{"formula": "Ti(CH3)(NH2)Cl3 adsorbed on N/Ti-terminated TiN(100)", "xc": "rev-vdW-DF2", "smallest bond length between Ti of the adsorbate and N of the surface [angstrom]": 2.17, "shortest Ti-Ti bond length at the adsorbate/surface interface [angstrom]": 3.08, "smallest bond length between Cl of the adsorbate and Ti of the surface [angstrom]": 2.48, "smallest bond length between N of the adsorbate and Ti of the surface [angstrom]": 2.13, "Ti–C bond distance in the adsorbate [angstrom]": 2.17, "longest intra-adsorbate Ti-Cl bond length [angstrom]": 2.45}